When N on C's site at the Si core of the basal 90° Shockley partial in SiC (P63mc) (4H polytype, Burgers vector 1/3⟨1-100⟩, line along ⟨11-20⟩, glide plane (0001), core structure: glide set, with the single-period reconstruction, one defect per 12.3 Å of line) is calculated with r2SCAN (remark: not checked against measurements), the (+1/0) transition level above the bulk valence band maximum for the defect at the dislocation core is 1.62 eV.